Computed values

PET-MAD-S 1.6 (machine-learned potential) run on tetragonal PtHg₂ [P4/mmm], +3% uniaxial strain along [110] finished: lowest ω_opt(Γ) (< 0 if imaginary) = 50.32 1/cm
MACE-MPA-0 (machine-learned potential) run on tetragonal ordered TiGa₀.₅Al₀.₅ [P4/mmm], +0.75% biaxial strain in the (001) plane finished: lowest ω_opt(Γ) (< 0 if imaginary) = 143.4 1/cm
SevenNet-0 (machine-learned potential) run on tetragonal SrCuTiO₄ [I4mm] finished: lowest ω_opt(Γ) (< 0 if imaginary) = -315.3 1/cm
PBEsol run on ordered InSe₀.₅S₀.₅, sheet, -1.2% biaxial strain in its plane finished: lowest ω_opt(Γ) (< 0 if imaginary) = 39.50 1/cm
PET-OMat-S (machine-learned potential) run on tetragonal FePb₂ [P4₂/mnm] finished: lowest ω_opt(Γ) (< 0 if imaginary) = 19.26 1/cm
rVV10 run on hexagonal ordered W₀.₇₅Mo₀.₂₅O₂ [P-6m2] finished: lowest ω_opt(Γ) (< 0 if imaginary) = 16.29 1/cm
SevenNet-0+D3(BJ) (machine-learned potential) run on hexagonal ordered In₀.₅Ga₀.₅S₀.₅Se₀.₅ [P-6m2], -3% uniaxial strain along [0001] finished: lowest ω_opt(Γ) (< 0 if imaginary) = 22.37 1/cm
PET-OMat-S (machine-learned potential) run on cubic V₆PtSi [Pm-3], -2.25% biaxial strain in the (001) plane finished: lowest ω_opt(Γ) (< 0 if imaginary) = 129.6 1/cm
PBEsol run on YNbO4 [P-4m2] finished: lowest ω_opt(Γ) (< 0 if imaginary) = -193.4 1/cm
PET-OMat-S (machine-learned potential) run on tetragonal ScTaFe₃Pt₃ [P-4m2] finished: lowest ω_opt(Γ) (< 0 if imaginary) = 81.67 1/cm
PBE run on rhombohedral ordered Mg₀.₅Zn₀.₅Se [R-3m], -1% uniaxial strain along [0001] finished: lowest ω_opt(Γ) (< 0 if imaginary) = 40.01 1/cm
PBEsol run on tetragonal TaMo₂ [I4/mmm] finished: lowest ω_opt(Γ) (< 0 if imaginary) = 168.0 1/cm
PET-OMAD-S (machine-learned potential) run on rhombohedral LiInCl₄ [R-3m], at 4 GPa finished: lowest ω_opt(Γ) (< 0 if imaginary) = -77.26 1/cm
SevenNet-l3i5 (machine-learned potential) run on orthorhombic Ca₂SnTiO₆ [Amm2] finished: lowest ω_opt(Γ) (< 0 if imaginary) = -36.83 1/cm
LDA run on ThCr2Si2-type LaPd₂As₂, -2% biaxial strain in the (001) plane finished: lowest ω_opt(Γ) (< 0 if imaginary) = 61.83 1/cm
PBE run on CaGaGeH [P3m1], +2% biaxial strain in the (0001) plane finished: lowest ω_opt(Γ) (< 0 if imaginary) = 126.3 1/cm
GFN1-xTB (tight binding) run on tetragonal ordered InP₀.₈Sb₀.₂ [I-4] finished: lowest ω_opt(Γ) (< 0 if imaginary) = 41.72 1/cm
PET-OMat-S (machine-learned potential) run on monoclinic PtPdGeSi [Pm] finished: lowest ω_opt(Γ) (< 0 if imaginary) = 47.26 1/cm
PBEsol run on IrSi [P213] finished: lowest ω_opt(Γ) (< 0 if imaginary) = 117.4 1/cm
r2SCAN run on monoclinic ordered Sc₀.₇₅Al₀.₂₅N [C2/m], -1.6% biaxial strain in the (001) plane finished: lowest ω_opt(Γ) (< 0 if imaginary) = 170.9 1/cm
PBEsol run on ZrO2 [P42/nmc], +3% uniaxial strain along [001] finished: lowest ω_opt(Γ) (< 0 if imaginary) = 91.75 1/cm
PBE run on Sb2CuSn [Fm-3m] finished: lowest ω_opt(Γ) (< 0 if imaginary) = -32.21 1/cm
PET-OMat-S (machine-learned potential) run on Sc4Os2InAl [Pmmm] finished: lowest ω_opt(Γ) (< 0 if imaginary) = 61.66 1/cm
PBE+D3 run on trigonal B₂AlP₂As [P3m1], +2.4% uniaxial strain along [0001] finished: lowest ω_opt(Γ) (< 0 if imaginary) = 108.2 1/cm